First-principles data

Conduction electrons in sodium metasilicate (Na2SiO3) (space group Cmc2_1, no. 36) was studied in HSE06 + spin-orbit coupling, where its Seebeck coefficient at 300 K and a carrier concentration of 1e+18 cm⁻³ equals -398 uV/K, its Seebeck coefficient at 300 K and a carrier concentration of 1e+19 cm⁻³ equals -208 uV/K and its Seebeck coefficient at 300 K and a carrier concentration of 1e+20 cm⁻³ equals -66 uV/K.
Within r2SCAN+rVV10, ScSbTe3 (space group Pnma) (at 300 K) is found to have an upper cut-off frequency enclosing 50% of the integrated spectral thermal conductivity κ(ω) of 30 cm-1 and an upper cut-off frequency enclosing 90% of the integrated spectral thermal conductivity κ(ω) of 80 cm-1.